{"compound": "TiOS", "space_group": "P2_13", "method": "r2SCAN+rVV10", "volume per atom [Å³/atom]": 13.1}
{"compound": "InSi8P", "space_group": "R3m", "method": "HSE06 hybrid DFT", "calculated energy band gap [eV]": 1.07}
{"compound": "Cu2Ta4O11", "space_group": "C2/c", "system": "temperature: 300", "method": "HSE06 hybrid DFT", "directionally averaged lattice thermal conductivity κ_L of the isotopically pure crystal at 300 K from the HSE06 phonon BTE [W/(m K)]": 2.60, "4-phonon scattering normalised by total scattering for heat-transporting modes at 300 K (phonon Boltzmann equation, HSE06 hybrid DFT) [%]": 14.6, "Λ_50 at 300 K (phonon BTE, HSE06) [nm]": 7.7}
{"compound": "Cu2TiO3", "space_group": "Pmmn", "method": "r2SCAN+U+rVV10", "wavenumber of the softest optical phonon [cm⁻¹]": 47, "maximum zone-center phonon frequency with LO-TO splitting [cm⁻¹]": 854, "combined spectral width of the hyperbolic regions [cm⁻¹]": 345, "lowest polar phonon frequency [cm⁻¹]": 89}